DFT results

Crystal & Theory & Closest Cu separation at the diffusion saddle point (lowest-barrier hop) [angstrom] & zTS − z_top(clean) for the lowest-barrier hop [angstrom] & Bader charge at the transition state for the most favourable hop [e] & Absolute Hirshfeld spin moment of the adatom at the saddle point of the easiest hop [μB] \\
\hline
a single Co adatom on Cu(100) under 3% of biaxial compression & r2SCAN+rVV10 & 2.31 & 1.86 & 0.17 & 2.16 \\